the heterogeneous reaction MoI4(gas) + 2 H2(gas) → Mo(solid) + 4 HI(gas) was studied in CCSD(T) with measured sublimation enthalpies, where its reaction enthalpy at 298 K equals 0.05 eV.